Simulation summary

rev-vdW-DF2//r2SCAN+rVV10 predicts that the ligand transfer F* + BCl3 → Cl* + BFCl2, which hands Cl to a top Sc atom (originally bonded to 5 F) on ScF3(100) slab at its fivefold-coordinated site (simulation cell with a 1.62 nm² cross-section parallel to the surface) (remark: not checked against measurements) has an energy of the most stable bound state found, relative to the separated reactants of -1.59 eV and a ΔE (most strongly bound state found → separated products) of 1.17 eV.